HSE06+D3(BJ) run on HgCdSSe (space group R3m) finished: calculated minimum direct band gap = 0.692 eV
DFT (PBEsol) run on rutile MoO2 (space group P42/mnm), (100) face, 6.9 Å thick finished: surface energy per unit area = 1.31 J/m2
DFT (PBEsol) run on CdHgTe2 (space group I-42d) (remark: doubtful: the k-mesh, or the interpolation on it, may be too coarse) finished: Voigt–Reuss–Hill shear modulus = 12.50 GPa, modulus of elasticity (Hill average) = 34.09 GPa, C11 = 51.27 GPa, C12 = 36.69 GPa, C13 = 36.77 GPa, C33 = 51.47 GPa
rev-vdW-DF2 run on SnGeSe2 (space group P21/m), nanosheet, 1 monolayer finished: enthalpy of formation = -0.28 eV atom⁻¹
B3LYP run on Ga5InN6 (space group P1), neutral Ga vacancy defect (site 4 of 5), 24-site supercell (remark: doubtful: the moment doesn't fit the electron count, so bands are partly filled on this k-mesh) finished: calculated widest band gap in the vicinity of the Fermi level = 0.561 eV, calculated E_LUMO − E_HOMO = 0.000 eV, total spin moment per cell = 2 Bohr magnetons, highest spin moment of any atom = 0.568 Bohr magnetons
DFT (PBE) run on PbCdTe2 (space group R-3m) finished: DOS near EF (about ±0.4 eV) = 0.151 states/eV per atom, Voigt–Reuss–Hill shear modulus = 18.42 GPa, modulus of elasticity (Hill average) = 48.31 GPa, C11 = 65.87 GPa, C12 = 30.44 GPa, C13 = 32.12 GPa
DFT (PBE) run on SnNiCuAg (space group F-43m), (110) face, 6.7 Å thick finished: WF = 4.56 eV
r²SCAN+D3(BJ)-ATM run on Zn5SeTe4 (space group R3m), Hg incorporated on the Zn sublattice (site 1 of 5), substitution level 1/20 finished: substitution energy E_sub = 0.92 eV